HfZrAl [Ima2]
functional: PET-OMAD-S (machine-learned potential)
volume: 20 Å³/atom

MgMo4Al [C2/m], -2.4% biaxial strain in the (001) plane
functional: PBE+SOC
density of states within about 0.2 eV of the Fermi level: 0.792 states/eV per atom

HfZrO4 (HZO) [P-4m2, #115], -1.5% biaxial strain parallel to (001)
functional: HSE06@PBE
theoretical band gap: 6.4 eV

MoS2 (molybdenum disulphide), isolated sheet, uniaxial strain of +1.6% in the sheet plane, transverse to the shortest primitive vector
functional: PET-OMAD-S (machine-learned potential)
energy relative to the unstrained cell: 2.240 meV/atom
uniaxial stress, positive in tension: 1.720 N/m

MoN (molybdenum mononitride) [P-6m2, #187], with the lattice vectors of NbN
functional: PBE
remark: without LO-TO splitting
highest zone-center phonon frequency: 423 cm-1

H-LaBO3 [P21/m], +2% uniaxial strain along [001]
functional: HSE06
theoretical band gap: 6.2 eV

Zr2CN [P4/mmm, #123], -1.2% biaxial strain parallel to (001)
functional: PBE
density of states within about 0.2 eV of the Fermi level: 0.253 states/eV per atom
mean Fermi velocity: 7.973 10⁵ m/s
energy relative to the unstrained cell: 6.702 meV/atom
mean in-plane stress, positive in tension: -7.176 GPa

Fe3Co3Ni2 [Pmmm, #47]
functional: MEAM (force field)
volume: 11 Å³/atom

Ti2Nb3CN4 [Immm, #71]
functional: PW91
remark: doubtful: it includes the strain energy of another functional's geometry
formation energy: -1.2 eV/atom

In4P3As [P3m1, #156]
functional: PBE
volume: 27 Å³/atom

HfSi3C2Ge2 [P3m1]
functional: PET-OMat-S (machine-learned potential)
elastic constant C44: 44.56 GPa
Poisson's ratio (Hill average): 0.306
longitudinal speed of sound in a polycrystal: 5.599 km/s
transverse speed of sound in a polycrystal: 2.963 km/s
elastic Debye temperature: 382.2 K

LaBiTi2O6 [P4/mmm, #123], pressure: 4 GPa
functional: LAK
theoretical band gap: 0.0 eV

W3MoO12 [Cm], +2.4% uniaxial strain along [100]
functional: PBEsol
volume: 14 Å³/atom

CoNiAl4 [R-3m, #166]
functional: LDA
density of states within about 0.2 eV of the Fermi level: 0.538 states/eV per atom

Cd2HgSTe2 [Imm2, #44], uniaxial strain ε = -0.8% along [001]
functional: PBEsol
volume: 31 Å³/atom

Cd4Si3GeN8 [P1, #1]
functional: SevenNet-0+D3(BJ) (machine-learned potential)
shear modulus (Hill average): 73.69 GPa
Young's modulus (Hill average): 193.9 GPa
Poisson's ratio (Hill average): 0.316
longitudinal speed of sound in a polycrystal: 6.709 km/s
transverse speed of sound in a polycrystal: 3.480 km/s
elastic Debye temperature: 502.9 K